First-principles data

1. LuCoGe2 in Cmcm, r2SCAN-relaxed structure, a < c < b: HSE06 a-axis ρ₀λ figure of merit in the constant-mean-free-path approximation 11.5 ×10⁻¹⁶ Ω m², (ρ₀λ)_b, constant mean free path 39.4 ×10⁻¹⁶ Ω m², (ρ₀λ)_c, constant mean free path 8.91 ×10⁻¹⁶ Ω m², ρ_0λ from the directionally averaged conductivity in the constant-mean-free-path approximation 13.4 ×10⁻¹⁶ Ω m²
2. L12 NaPb3, relaxed using the r2SCAN functional: HSE06 ρλ at constant λ 10.1 ×10⁻¹⁶ Ω m²
3. Na3Hg2 in P42/mnm, relaxed using the r2SCAN functional: PBEsol a-axis ρ₀λ figure of merit in the constant-mean-free-path approximation 35.2 ×10⁻¹⁶ Ω m², (ρ₀λ)_c, constant mean free path 17.2 ×10⁻¹⁶ Ω m², ρ_0λ from the directionally averaged conductivity in the constant-mean-free-path approximation 26.1 ×10⁻¹⁶ Ω m²
4. zirconium silicon telluride in P4/nmm, relaxed using the r2SCAN functional: r²SCAN with spin–orbit coupling (remark: without dispersion, so weakly bound layers or chains may lie too far apart) a-axis ρ₀λ figure of merit in the constant-mean-free-path approximation 20.8 ×10⁻¹⁶ Ω m², (ρ₀λ)_c, constant mean free path 187 ×10⁻¹⁶ Ω m², ρ_0λ from the directionally averaged conductivity in the constant-mean-free-path approximation 29.6 ×10⁻¹⁶ Ω m²
5. YCoGe2 in Cmcm, r2SCAN structure, axes c < a < b: HSE06 a-axis ρ₀λ figure of merit in the constant-mean-free-path approximation 11.7 ×10⁻¹⁶ Ω m², (ρ₀λ)_b, constant mean free path 37.7 ×10⁻¹⁶ Ω m², (ρ₀λ)_c, constant mean free path 9.34 ×10⁻¹⁶ Ω m², ρ_0λ from the directionally averaged conductivity in the constant-mean-free-path approximation 13.7 ×10⁻¹⁶ Ω m²
6. NbRh3 in Pm-3m: HSE06 (remark: not checked against measurements) ρλ at constant λ 10.7 ×10⁻¹⁶ Ω m²
7. LaNiSb in P63/mmc, relaxed using the r2SCAN functional: HSE06 a-axis ρ₀λ figure of merit in the constant-mean-free-path approximation 41.0 ×10⁻¹⁶ Ω m², (ρ₀λ)_c, constant mean free path 99.7 ×10⁻¹⁶ Ω m², ρ_0λ from the directionally averaged conductivity in the constant-mean-free-path approximation 51.1 ×10⁻¹⁶ Ω m²
8. hafnium indium carbide MAX phase in P63/mmc, relaxed using the r2SCAN functional: LAK a-axis ρ₀λ figure of merit in the constant-mean-free-path approximation 15.1 ×10⁻¹⁶ Ω m², (ρ₀λ)_c, constant mean free path 61.0 ×10⁻¹⁶ Ω m², ρ_0λ from the directionally averaged conductivity in the constant-mean-free-path approximation 20.1 ×10⁻¹⁶ Ω m²
9. NiSb2 in Pnnm, r2SCAN structure, axes c < a < b: r²SCAN with spin–orbit coupling a-axis ρ₀λ figure of merit in the constant-mean-free-path approximation 16.1 ×10⁻¹⁶ Ω m², (ρ₀λ)_b, constant mean free path 17.5 ×10⁻¹⁶ Ω m², (ρ₀λ)_c, constant mean free path 13.5 ×10⁻¹⁶ Ω m², ρ_0λ from the directionally averaged conductivity in the constant-mean-free-path approximation 15.5 ×10⁻¹⁶ Ω m²
10. MgAl2 in I41/amd: HSE06 (remark: not checked against measurements) a-axis ρ₀λ figure of merit in the constant-mean-free-path approximation 7.29 ×10⁻¹⁶ Ω m², (ρ₀λ)_c, constant mean free path 8.24 ×10⁻¹⁶ Ω m², (ρ₀λ)_avg, average over transport directions, constant mean free path 7.58 ×10⁻¹⁶ Ω m²
11. LuCu4Al8 in I4/mmm, relaxed using the r2SCAN functional: LAK a-axis ρ₀λ figure of merit in the constant-mean-free-path approximation 17.9 ×10⁻¹⁶ Ω m², (ρ₀λ)_c, constant mean free path 16.1 ×10⁻¹⁶ Ω m², ρ_0λ from the directionally averaged conductivity in the constant-mean-free-path approximation 17.3 ×10⁻¹⁶ Ω m²
12. CaAg in Cmcm, r2SCAN structure, axes a < c < b: r²SCAN with spin–orbit coupling a-axis ρ₀λ figure of merit in the constant-mean-free-path approximation 17.8 ×10⁻¹⁶ Ω m², (ρ₀λ)_b, constant mean free path 15.6 ×10⁻¹⁶ Ω m², (ρ₀λ)_c, constant mean free path 10.2 ×10⁻¹⁶ Ω m², ρ_0λ from the directionally averaged conductivity in the constant-mean-free-path approximation 13.7 ×10⁻¹⁶ Ω m²
13. Lu3Ni6Si2 in Im-3m, relaxed using the r2SCAN functional: LAK ρλ at constant λ 59.3 ×10⁻¹⁶ Ω m²
14. Tl in P63/mmc, r2SCAN structure: PBEsol a-axis ρ₀λ figure of merit in the constant-mean-free-path approximation 13.0 ×10⁻¹⁶ Ω m², (ρ₀λ)_c, constant mean free path 8.84 ×10⁻¹⁶ Ω m², ρ_0λ from the directionally averaged conductivity in the constant-mean-free-path approximation 11.2 ×10⁻¹⁶ Ω m²
15. MgGa2 in Pbam, at the r2SCAN equilibrium geometry, lattice constants ordered c < a < b: HSE06 a-axis ρ₀λ figure of merit in the constant-mean-free-path approximation 18.5 ×10⁻¹⁶ Ω m², (ρ₀λ)_b, constant mean free path 32.4 ×10⁻¹⁶ Ω m², (ρ₀λ)_c, constant mean free path 11.7 ×10⁻¹⁶ Ω m², ρ_0λ from the directionally averaged conductivity in the constant-mean-free-path approximation 17.6 ×10⁻¹⁶ Ω m²
16. NbPtSi in Pnma, r²SCAN geometry, b < a < c setting: r²SCAN with spin–orbit coupling a-axis ρ₀λ figure of merit in the constant-mean-free-path approximation 28.8 ×10⁻¹⁶ Ω m², (ρ₀λ)_b, constant mean free path 22.2 ×10⁻¹⁶ Ω m², (ρ₀λ)_c, constant mean free path 18.3 ×10⁻¹⁶ Ω m², ρ_0λ from the directionally averaged conductivity in the constant-mean-free-path approximation 22.3 ×10⁻¹⁶ Ω m²